{"compound": "Cu3Au8In2", "space_group": "Cmmm", "method": "DFT-r2SCAN", "ħω_p (intraband, unscreened) [eV]": 6.44, "smallest eigenvalue of the unscreened plasma frequency tensor [eV]": 6.22, "−ε′/ε″ (633 nm)": 1.8, "fraction of incident sunlight absorbed by an opaque specimen [%]": 23, "visible light transmission (VLT) through a 10 nm film [%]": 38, "width of the energy range where the principal components of Re ε differ in sign [eV]": 0.00}
{"compound": "PbSn2GeTe4", "space_group": "P2/m", "method": "r²SCAN+rVV10", "conduction-band effective mass at 19° from the c axis [mₑ]": 0.10, "effective mass of conduction electrons along a direction inclined 19° to the reciprocal lattice vector a* [mₑ]": 0.16, "electron mass parallel to the b-axis [mₑ]": 0.28}
{"compound": "Zr6Rh2N", "space_group": "C2/m", "method": "DFT-r2SCAN", "imaginary part of the interband dielectric function at 3 eV": 13, "imaginary part of the interband dielectric function at 5 eV": 10}
{"compound": "NaLi2Np3Se6", "space_group": "C2/m", "method": "DFT-HSE06", "computed lowest direct bandgap [eV]": 1.47}
{"compound": "Ru3IrO8", "space_group": "Immm", "method": "DFT-r2SCAN", "Ru spin moment magnitude (with SOC) [μ_B]": 0.62, "Ir spin moment magnitude (with SOC) [μ_B]": 0.13, "net spin moment μS from a spin-orbit calculation [μB per formula unit]": 0.67}
{"compound": "Pt4AuP", "space_group": "C2/c", "method": "DFT-r2SCAN", "abs. cross section per particle volume (small sphere in water, 400–700 nm) [μm²/μm³]": 15, "abs. cross section per particle volume (small sphere in water, 700–1350 nm) [μm²/μm³]": 5.2}
{"compound": "Nb2Ru3Zn", "space_group": "Cmmm", "method": "DFT-r2SCAN", "shear elastic modulus [GPa]": 101, "Young's modulus (Y) [GPa]": 266, "Poisson ratio": 0.31, "density [g/cm3]": 10.2, "bulk modulus under hydrostatic loading [GPa]": 237, "AU": 0.06}
{"compound": "Y6Zn5Ge", "space_group": "Cmmm", "method": "DFT-r2SCAN", "elastic constant C44 [GPa]": 46.6, "elastic constant C55 [GPa]": 53.9, "elastic constant C66 [GPa]": 28.7}
{"compound": "La2Fe5Si4", "space_group": "Fmmm", "method": "DFT-r2SCAN", "V/N [A^3/atom]": 16.7}
{"compound": "Ni5IrGe2", "space_group": "Pbam", "system": "Mössbauer hyperfine parameters of 193Ir", "method": "DFT-r2SCAN", "Ir IS vs. Ir metal [mm/s]": 0.01}
{"compound": "Mg2CoRhAs2", "space_group": "Ibam", "method": "DFT-r2SCAN", "N_3d(EF) of Co in states/(eV·Co atom)": 0.78, "N_4d(EF) of Rh in states/(eV·Rh atom)": 0.43, "N_4s(EF) of As in states/(eV·As atom)": 0.018, "N_4p(EF) of As in states/(eV·As atom)": 0.38}
{"compound": "Mn2CrSe4", "space_group": "P1", "method": "DFT-HSE06", "computed lowest direct bandgap [eV]": 0.35}